* tetragonal RuHf$_{2}$ (No. 139): GGA-PBEsol volume 17.9 Å³ per atom
* monoclinic Au$_{6}$Zr$_{2}$Sc (No. 12), (010) surface, 15.3 Å thick: GGA-PBEsol work function 4.52 eV
* hexagonal NiY$_{2}$Ge$_{3}$ (No. 191): MACE-MPA-0 (machine-learned potential) volume 19.9 Å³ per atom
* cubic Co$_{7}$Ta (No. 225): r²SCAN lattice constant a 7.168 Å
* cubic SnIrHf (No. 216), (110) surface, 6.7 Å thick: r²SCAN specific surface energy 1.74 J/m²
* orthorhombic NbTa$_{2}$HfC$_{4}$ (No. 25), V$_\text{Nb}^{0}$ defect, vs. pure elements, 32 atoms/cell: PET-MAD-S 1.6 (machine-learned potential) formation energy E$_{f}$ 5.08 eV
* rhombohedral PtIr$_{3}$ (No. 166), (11-20) surface, 8.2 Å thick: HSE work function 5.02 eV
* tetragonal ZnCoZr$_{2}$ (No. 123), Al$_\text{Zn}$ defect, substituted fraction x = 1/8: GGA-PBEsol lattice constant a 3.217 Å, length of lattice vector c 6.490 Å, average of the 8 shortest interatomic distances from the doping site 2.876 Å, relative variation of the volume per atom 0.434 %